Simulation summary

MACE-MPA-0 (machine-learned potential) predicts that O3-type sodium chromium disulfide has an elastic constant C44 of 26.60 GPa, a Poisson's ratio (Voigt–Reuss–Hill average) of 0.271, a polycrystalline longitudinal sound velocity of 5.952 km s⁻¹, a polycrystalline shear wave velocity of 3.335 km s⁻¹ and a Debye temperature from elastic wave velocities of 419.8 K. rigid-ion Morse (force field) gives lithium scandate (LiScO2) in P41212 an elastic constant C44 of 19.89 GPa and a Poisson's ratio (Voigt–Reuss–Hill average) of 0.398. SevenNet-0 (machine-learned potential) gives TiMoNb2Co8 in P3m1 an elastic constant C44 of 35.01 GPa, a Poisson's ratio (Voigt–Reuss–Hill average) of 0.393, a polycrystalline longitudinal sound velocity of 5.568 km s⁻¹, a polycrystalline shear wave velocity of 2.337 km s⁻¹ and a Debye temperature from elastic wave velocities of 339.2 K. MACE-MPA-0 (machine-learned potential) predicts that Sr2GaNbO6 in P4/mmm has an elastic constant C44 of 79.41 GPa.